Formula, Space group, System, Functional, Remark, Result
FePt₂Ni, P4/mmm, "Mn_{Fe}, substituted fraction x = 1/8", r²SCAN, -, lattice parameter a 3.858 Å; unit cell dimension c 3.646 Å; average distance from the dopant site to its 12 nearest neighbors 2.700 Å; ΔV_atom/V_atom 0.292 %
Y₄Hf₂As₅P, Cm, -, r²SCAN, -, lattice parameter a 20.79 Å; b 3.975 Å; unit cell dimension c 6.884 Å; ρ_calc 6.917 g cm⁻³; average nearest-neighbor distance 2.776 Å; β (conventional cell) 109.3 degrees
BaInBi4, F-43m, "Sb substituting for Bi, 25% Sb", r²SCAN, "doubtful: the cells may differ in a second way, such as a distortion that only some of them made, so their differences needn't come from the stated change", lattice parameter a 9.396 Å; average distance from the dopant site to its 6 nearest neighbors 3.275 Å; ΔV_atom/V_atom -1.940 %
Ru₃Mo₃Ni₂, P4mm, -, r²SCAN, -, lattice parameter a 3.772 Å; unit cell dimension c 7.634 Å; ρ_calc 10.83 g cm⁻³; average nearest-neighbor distance 2.598 Å; Mo–neighbour distance averaged over the 12 closest atoms 2.709 Å
Au₅Ag, P4/mmm, -, r²SCAN, -, lattice parameter a 2.926 Å; unit cell dimension c 12.26 Å
MoSTe, P3m1, "Se_{S} (site 1 of 3), substituted fraction x = 1/12", r2SCAN+D3(BJ), -, lattice parameter a 3.350 Å; unit cell dimension c 19.99 Å; average distance from the dopant site to its 3 nearest neighbors 2.559 Å; ΔV_atom/V_atom 0.698 %
AlB2-type scandium diboride, -, "Mg_{Sc}, substituted fraction x = 1/8", r²SCAN, -, lattice parameter a 3.134 Å; unit cell dimension c 3.526 Å; average distance from the dopant site to its 12 nearest neighbors 2.540 Å; ΔV_atom/V_atom -0.545 %
hexagonal magnesium boronitride, -, "As_{N} (5-fold site), substituted fraction x = 1/24", r²SCAN, -, lattice parameter a 3.581 Å; unit cell dimension c 16.22 Å; average distance from the dopant site to its 5 nearest neighbors 2.374 Å; ΔV_atom/V_atom 3.989 %
MgCd₄HgTe₆, Cm, -, r²SCAN, -, lattice parameter a 15.35 Å; b 4.632 Å; unit cell dimension c 13.07 Å
BaPbHf₂O₆, Amm2, "Cu_{Pb}, substituted fraction x = 1/4", HSE06, -, lattice parameter a 8.201 Å; b 5.818 Å; unit cell dimension c 5.919 Å; average distance from the impurity site to its closest neighbour 2.063 Å; ΔV_atom/V_atom -2.381 %
Pt₂Ga₃, C2/m, -, r²SCAN, -, lattice parameter a 7.349 Å; b 4.248 Å; unit cell dimension c 5.242 Å; ρ_calc 12.16 g cm⁻³; average nearest-neighbor distance 2.524 Å; Ga–neighbour distance averaged over the 6 closest atoms 2.651 Å
Mg₂Ni₃O₈, C2/m, "Co_{Ni} (site 1 of 2), substituted fraction x = 1/6", HSE06, -, lattice parameter a 9.958 Å; b 5.555 Å; unit cell dimension c 4.731 Å; average distance from the dopant site to its 6 nearest neighbors 1.851 Å; ΔV_atom/V_atom -0.218 %
AgAlO₂ (silver aluminium oxide), Pna2₁, "Se_{Ag}, substituted fraction x = 1/8", r²SCAN, -, lattice parameter a 5.526 Å; b 6.882 Å; unit cell dimension c 5.436 Å; average distance from the dopant site to its 4 nearest neighbors 2.477 Å; ΔV_atom/V_atom 1.442 %
HfV2MoO10, Pmn21, "Nb substituting for V (site 2 of 2), 1 in 4", r²SCAN, -, lattice parameter a 5.633 Å; b 12.05 Å; unit cell dimension c 7.072 Å; average distance from the dopant site to its 4 nearest neighbors 1.827 Å; ΔV_atom/V_atom 2.156 %
La₂Pt₂Pd₄B, I4/mmm, -, r²SCAN, -, lattice parameter a 6.069 Å; unit cell dimension c 8.571 Å
Pt₂CuAl₃, P4̄m2, "Ge_{Al} (next to 4 Pt), substituted fraction x = 1/12", r²SCAN, -, lattice parameter a 4.155 Å; unit cell dimension c 11.66 Å; average distance from the dopant site to its 4 nearest neighbors 2.537 Å; ΔV_atom/V_atom 0.092 %
Ti₃MoRu₂, P4/mmm, -, r²SCAN, -, lattice parameter a 3.079 Å; unit cell dimension c 9.393 Å
ZnTe (zinc telluride), P6₄22, "Co_{Zn}, substituted fraction x = 1/12", r²SCAN, -, lattice parameter a 4.292 Å; unit cell dimension c 9.697 Å; average distance from the dopant site to its 4 nearest neighbors 2.646 Å; ΔV_atom/V_atom -0.559 %
Nb₅Se₄, I4/m, "Cl_{Se}, substituted fraction x = 1/12", r²SCAN, -, lattice parameter a 9.948 Å; unit cell dimension c 3.431 Å; average distance from the dopant site to its 6 nearest neighbors 2.942 Å; ΔV_atom/V_atom -0.456 %
Ba₂AuN, R3̄m, -, HSE06, -, lattice parameter a 4.066 Å; unit cell dimension c 23.98 Å; ρ_calc 7.048 g cm⁻³; average nearest-neighbor distance 2.940 Å; separation of the closest pair of atoms 2.772 Å
BeCdGe2P4, I-4, "Pb substituting for Ge (site 1 of 2), 1 in 10", r²SCAN, -, lattice parameter a 5.476 Å; unit cell dimension c 10.79 Å; average distance from the dopant site to its 4 nearest neighbors 2.600 Å; ΔV_atom/V_atom 1.710 %
TiV3O8, P1, "Ta substituting for V (site 1 of 3), 1 in 9", r²SCAN, -, lattice parameter a 3.723 Å; b 6.331 Å; unit cell dimension c 6.488 Å; average distance from the dopant site to its 6 nearest neighbors 1.984 Å; ΔV_atom/V_atom 2.146 %
Zr₇C₂N₅, P1̄, -, r²SCAN, -, lattice parameter a 3.267 Å; b 5.665 Å; unit cell dimension c 9.809 Å
PbBi₂Se₄, C2/m, -, r2SCAN+rVV10, -, lattice parameter a 7.272 Å; b 4.197 Å; unit cell dimension c 13.57 Å; ρ_calc 7.672 g cm⁻³; average nearest-neighbor distance 2.940 Å; Se–neighbour distance averaged over the 3 closest atoms 2.954 Å
Pd₂Ge₃, Pnma, "Co_{Pd} (6-fold site), with 12.5% cobalt", r²SCAN, -, lattice parameter a 16.72 Å; b 3.179 Å; unit cell dimension c 6.307 Å; average distance from the dopant site to its 6 nearest neighbors 2.368 Å; ΔV_atom/V_atom -2.688 %
Al₃PAs₂, Pm, -, r²SCAN, -, lattice parameter a 6.870 Å; b 3.967 Å; unit cell dimension c 9.717 Å
C15 TiCr₂, -, "Lu_{Ti}, substituted fraction x = 1/8", r²SCAN, -, lattice parameter a 6.871 Å; average distance from the dopant site to its 16 nearest neighbors 2.915 Å; ΔV_atom/V_atom 2.153 %
NaAsS2, Cc, "P substituting for S (4-fold site), 1 in 16", r²SCAN, -, lattice parameter a 12.71 Å; b 5.745 Å; unit cell dimension c 5.637 Å; average distance from the dopant site to its 2 nearest neighbors 2.337 Å; ΔV_atom/V_atom 0.504 %
Ba₃NbFe₂O₉, P3̄m1, "La_{Ba} (site 2 of 2), with 16.7% lanthanum", PBEsol, -, lattice parameter a 5.574 Å; unit cell dimension c 6.864 Å; average distance from the dopant site to its 12 nearest neighbors 2.742 Å; ΔV_atom/V_atom -0.857 %
SrYAgSe3, Cmcm, "S substituting for Se (5-fold site), 1 in 18", r²SCAN, -, lattice parameter a 4.169 Å; b 13.81 Å; unit cell dimension c 10.73 Å; average distance from the impurity site to its closest neighbour 2.520 Å; ΔV_atom/V_atom -0.251 %
ZrRhSb, F-43m, "Hf substituting for Zr, 1 in 8", r²SCAN, -, lattice parameter a 6.293 Å; average distance from the dopant site to its 4 nearest neighbors 2.711 Å; ΔV_atom/V_atom -0.235 %
kesterite copper zinc tin selenide, -, "Ni_{Cu} (site 1 of 2), substituted fraction x = 1/8", r²SCAN, -, lattice parameter a 5.719 Å; unit cell dimension c 11.30 Å; average distance from the dopant site to its 4 nearest neighbors 2.377 Å; ΔV_atom/V_atom -0.065 %